Simulation summary

crystal & system & functional & remark & result \\
\hline
zeta-Nb$_2$O$_5$ & Pt interstitial defect & r2SCAN with HSE06 band edges & a lower state may be missing; such peaks were too low in GaN & emission peak energy for radiative hole capture in charge state +2 0.83 eV \\
amorphous InGaZnO_x (In/Ga/Zn molar ratio 4/1/1) & Zn atom (bonded to 4 O; 2.95 Å from the defect) at an O vacancy with one H 3.2 Å away (charge -1; as H on metal; the missing O was bonded to 2 In, 1 Ga and 1 Zn; the metals nearest to the vacant site are Ga at 1.5 Å, In at 1.9 Å, In at 2.1 Å, Ga at 3.7 Å and In at 3.8 Å) & HSE06 on r2SCAN geometries & such values missed their lab check; a learned potential made the glass; it may ionize in a larger cell; metals trap two of the electrons, and in HSE06 such forms are almost never as stable as charge +1; includes a lasting rearrangement of the glass; the sign means little, as η is near 1 & QCC C_Q for Zn-67 -18.3 MHz \\
reaction Mo(C6H6)2* → Mo(cyclo[CCHCHCHCHCH])(C6H6)* + H* on Si-terminated tetragonal MoSi2(112) precovered with 19.4 Mo per nm² & lateral cell area: 1.65 nm² & harmonic transition-state theory on r2SCAN+rVV10//rev-vdW-DF2 & the same calculation in rev-vdW-DF2 missed its lab check on clean surfaces' barriers; the surface itself rearranges; an adsorbed state may be short-lived; the barrier may be far too high, as the path may not begin at the reactant's lowest pose; may be too fast, as any rise to the separated fragments isn't counted & log10(k$_f$/s⁻¹) at 200 °C -2.9; log10(k$_f$/s⁻¹) at 300 °C 0.0; log10(k$_f$/s⁻¹) at 400 °C 2.0 \\
amorphous InGaZnO_x (In/Ga/Zn molar ratio 1/1/2) & Zn atom (bonded to 4 O at 1.88 to 2.07 Å), quenched, defect-free, sample ID 7 & HSE06 on r2SCAN geometries & such values missed their lab check; a learned potential made the glass & QCC C_Q for Zn-67 22.0 MHz \\
In$_{0.5}$Ga$_{0.5}$As(110) (clean surface) & surface Ga atom (bonded to 3 As, and to N of the adsorbate; 0.6 Å below the adsorbate-free surface's top heavy atom) beside intact adsorbed NH3, adsorbed at a surface density of 0.69 × 10¹⁴ per cm² & r2SCAN+rVV10 & the alloy is an ordered stand-in & smallest bonded Ga–As distance 2.46 angstrom; d$_{max}$(Ga–As) 2.47 angstrom; substrate–adsorbate bond distance d(Ga–N) 2.10 angstrom \\
Ir(hfac)(CO)2 adsorbed on Ir(211) precovered with 7.7 CO per nm² & 1.82 nm² cell, hfac: hexafluoroacetylacetonate & rev-vdW-DF2 & this method missed its lab check on clean surfaces; it may split as it lands; an adsorbed state may be short-lived & E$_{ads}$ − E$_{ads}$(clean surface), positive if weaker 2.81 eV \\
am-InGaZnO$_4$ with a surface OH concentration of 6.9 per nm² & surface O atom (bonded to Ga, and to Ti of the adsorbate; 0.3 Å below the adsorbate-free surface's top heavy atom; one of 2 alike) beside the adsorbed product of the step O-H* + O-Ti(OiPr)3* → (O)2Ti(OiPr)2* + iPrOH (earlier: Ti(OiPr)4 binds at O-H and loses OiPr as iPrOH), adsorbed at a surface density of 0.86 × 10¹⁴ per cm² & r2SCAN+rVV10 & one small patch, and a learned potential made the glass; the surface is metastable, as it has a lower form; the product may have lower forms & oxygen–gallium bond length 1.81 angstrom; substrate–adsorbate bond distance d(O–Ti) 1.79 angstrom \\
MgF$_2$(110) slab & ligand transfer F* + B(CH3)3 → CH3* + BF(CH3)2, which hands CH3 to a top Mg atom (originally bonded to 5 F), A = 1.58 nm² per surface cell & r2SCAN+rVV10 & not checked against measurements & adsorption energy of the reactant in the initial state, negative when bound -0.83 eV; ΔE from separated reactants to adsorbed products, prior to desorption 1.22 eV; net reaction energy including product desorption, relative to the separated reactants, for the lowest-energy surface form found 1.93 eV \\